First-principles data

optB88-vdW predicts that hexagonal zirconium nitride (ZrN) (P63/mmc, No. 194) has a frequency of the lowest Γ-point optical mode (negative values denote imaginary frequencies) of 171.6 cm⁻¹.
MACE-MPA-0 (machine-learned potential) gives orthorhombic Nb3Ta2C5 (Immm, No. 71) a frequency of the lowest Γ-point optical mode (negative values denote imaginary frequencies) of 93.82 cm⁻¹.
PET-MAD-S 1.6 (machine-learned potential) predicts that rhombohedral AgLiCl2 (R-3m, No. 166) has a frequency of the lowest Γ-point optical mode (negative values denote imaginary frequencies) of 83.90 cm⁻¹.
PBEsol gives löllingite-type ruthenium diarsenide (+2.4% biaxial strain in the (001) plane, other dimensions held) a frequency of the lowest Γ-point optical mode (negative values denote imaginary frequencies) of 123.2 cm⁻¹.